Simulation summary

Crystal & System & Theory & Remark & m$_{opt}$,∥c (undoped host, RBA, matched electron concentration) [m_0] & m$_{opt}$,⊥c (undoped host, RBA, matched electron concentration) [m_0] \\
\hline
Zn$_{2}$SnO$_{4}$ (P$_{4122}$):Mo_Zn 6.25%, 1.5×10²¹ cm⁻³ & ordered neutral dopants, site CN = 6 (O neighbors), undoped-host lattice (r2SCAN), w/o SOC & TASK on r2SCAN geometries & the same calculation in HSE06 missed its lab check & 0.482 & 0.489 \\
P-4m2 InAlP$_{2}$ with 6.8×10²⁰ Si atoms/cm³ occupying 6.25% of the Al positions & ordered alloy, neutral dopants in a periodic supercell, undoped r2SCAN lattice parameters, without SOC & DFT-r2SCAN & the same calculation in HSE06 missed its lab check & 0.335 & 0.499 \\